Simulation summary

Formula; Space group; System; Method; Electron affinity χ [eV]
Mg6SiGe2; Immm, orthorhombic; (001) surface, 13.5 Å thick film; r2SCAN meta-GGA; 3.41